calcium palladium phosphide Ca$_{3}$PdP$_{2}$ [Pnma, No. 62] | a fit to the RPA's screening (on r²SCAN's bands) | reciprocal screening length: 1.24 Å⁻¹
sodium erbium gallium bromide Na$_{24}$Er$_{7}$GaBr$_{48}$ [P$\bar{1}$, No. 2] | a fit to the RPA's screening (on r²SCAN's bands) | reciprocal screening length: 1.18 Å⁻¹
CdAg$_{2}$SiTe$_{4}$ [I$\bar{4}$2m, No. 121] | a fit to the RPA's screening (on r²SCAN's bands) | reciprocal screening length: 1.15 Å⁻¹
Ag2HgSiSeS3 [Cm] | a fit to the RPA's screening (on r²SCAN's bands) | reciprocal screening length: 1.25 Å⁻¹
Mo$_{2}$SeS$_{3}$ [P6$_{3}$/mmc, No. 194] | a fit to the RPA's screening (on r²SCAN's bands) | reciprocal screening length: 1.37 Å⁻¹
zinc selenide ZnSe | a fit to the RPA's screening (on r²SCAN's bands) | reciprocal screening length: 1.23 Å⁻¹
petzite (AuAg$_{3}$Te$_{2}$) | a fit to the RPA's screening (on r²SCAN's bands) | reciprocal screening length: 1.29 Å⁻¹
barium niobium nitride Ba$_{2}$NbN$_{3}$ [C2/c, No. 15] | a fit to the RPA's screening (on r²SCAN's bands) | reciprocal screening length: 1.30 Å⁻¹
lutetium oxide Lu$_{2}$O$_{3}$ [Ia$\bar{3}$, No. 206] | a fit to the RPA's screening (on r²SCAN's bands) | reciprocal screening length: 1.42 Å⁻¹
Al$_{2}$SbAs [I$\bar{4}$2d, No. 122] | a fit to the RPA's screening (on r²SCAN's bands) | reciprocal screening length: 1.15 Å⁻¹
gold scandium oxide AuScO$_{2}$ [P6$_{3}$/mmc, No. 194] | a fit to the RPA's screening (on r²SCAN's bands) | reciprocal screening length: 1.39 Å⁻¹
silver magnesium gallium telluride AgMg$_{2}$GaTe$_{4}$ [I$\bar{4}$2m, No. 121] | a fit to the RPA's screening (on r²SCAN's bands) | reciprocal screening length: 1.12 Å⁻¹